Simulation summary

hcp Zn in No. 194 (-2.4% isotropic strain within the (0001) plane) was studied in DFT (r2SCAN), where its ρ × λ parallel to the c axis equals 8.790 10⁻¹⁶ Ω m² and its average of the two in-plane principal stresses (tension taken as positive) equals 0.774 GPa.
Within DFT-PBEsol, AgRuTa2 in No. 139 is found to have a ρ × λ parallel to the c axis of 8.376 10⁻¹⁶ Ω m².
Within DFT-PBEsol, AuAg2Pd in P-6m2 is found to have a ρ × λ parallel to the c axis of 13.12 10⁻¹⁶ Ω m², a Poisson's ratio ν_H in the Hill approximation of 0.373, an aggregate compressional wave velocity V_P of 3.948 km s⁻¹, a transverse elastic wave velocity in the polycrystal of 1.776 km s⁻¹ and a θ_D^el of 235.9 K.
Within DFT-PBEsol, hcp Cd is found to have a ρ × λ parallel to the c axis of 10.57 10⁻¹⁶ Ω m².
Within DFT-PBEsol, SrAg5 in P6/mmm is found to have a ρ × λ parallel to the c axis of 8.048 10⁻¹⁶ Ω m².
Within DFT (r2SCAN), MoTiTa in No. 156 (fixed TaWMo cell) is found to have a ρ × λ parallel to the c axis of 6.774 10⁻¹⁶ Ω m².
CdLuGe in No. 186 was studied in DFT-PBEsol, where its ρ × λ parallel to the c axis equals 16.12 10⁻¹⁶ Ω m².
Within DFT-PBEsol, TaN in P-62m is found to have a ρ × λ parallel to the c axis of 36.55 10⁻¹⁶ Ω m².
Within DFT (r2SCAN), Rh2CaP2 in No. 139 (fixed BaRh2P2 cell) is found to have a ρ × λ parallel to the c axis of 16.53 10⁻¹⁶ Ω m².
Zr2Si in I4/mcm was studied in DFT (r2SCAN), where its ρ × λ parallel to the c axis equals 11.97 10⁻¹⁶ Ω m².
Within DFT-PBEsol, Cu2PdH2 in I4/mmm is found to have a ρ × λ parallel to the c axis of 17.55 10⁻¹⁶ Ω m².
NbSiAs in P4/nmm (-1% biaxial strain in the (001) plane) was studied in DFT-PBEsol, where its ρ × λ parallel to the c axis equals 67.34 10⁻¹⁶ Ω m², its strain energy E_s equals 3.650 meV/atom and its average of the two in-plane principal stresses (tension taken as positive) equals -3.808 GPa.
MoWGe in No. 156 was studied in DFT-PBEsol, where its ρ × λ parallel to the c axis equals 19.61 10⁻¹⁶ Ω m².
Within DFT (r2SCAN), Ni3Si in Pm-3m (+1.6% uniaxial strain along [111]) is found to have a ρ × λ parallel to the c axis of 23.78 10⁻¹⁶ Ω m², a strain energy E_s of 2.970 meV/atom and a uniaxial stress (tension positive) of 5.649 GPa.
Within DFT (r2SCAN), VMoTiC2 in No. 160 is found to have a ρ × λ parallel to the c axis of 13.05 10⁻¹⁶ Ω m².
Within DFT-PBEsol, hcp Ba in No. 194 is found to have a ρ × λ parallel to the c axis of 27.39 10⁻¹⁶ Ω m² and a ΔE vs. BCC of 12.62 meV/atom.